Simulation summary

formula  system  method  remark  work function change relative to the unmodified surface [eV]
TaN(100) slab (cubic polymorph), initially bare, with O surface coverage of 20.8 atoms per square nanometre  0.77 nm² cell  rev-vdW-DF2//r2SCAN+rVV10  a rebuilt layer, which a real surface needn't reach; r2SCAN+rVV10's magnetism here may be an artefact; the slab may be too thin; the starting surface has a lower form  1.06